Task: estimate the HSE06 result for CaMg2Hg3O6 (C2/m).
Answer: calculated minimum direct band gap 3.639 eV and mh* (harmonic average over directions) 1.243 m0

Task: estimate the PBEsol result for CaLi4Sb2 (R-3m).
Answer: mh* (harmonic average over directions) 0.267 m0

Q: What does HSE06 give for ordered MgCuP0.5As0.5 (P-6m2) (remark: doubtful: it includes the strain energy of another functional's geometry)?
A: The heat of formation is -0.4 eV/atom.

Task: estimate the PBEsol result for Cu2Al5 (I4/mmm).
Answer: V/N 15 Å³/atom